Calculated properties

interstitial H in a-InGaZnO₄ at a reduced density of 4.75 g/cm³, mean over sites by HISS + transition-state theory with r2SCAN prefactors (remark: a learned potential made the glass; not checked against measurements; in r2SCAN it would probably ionise first at some sites; a larger cell would probably lower r2SCAN's barrier at some sites) -> base-10 logarithm of the transition-state-theory rate (per second) for metal-bound H to hydroxyl conversion over the lowest barrier, q = -1, 100 °C -4.3, base-10 logarithm of the transition-state-theory rate (per second) for metal-bound H to hydroxyl conversion over the lowest barrier, q = -1, 250 °C 0.7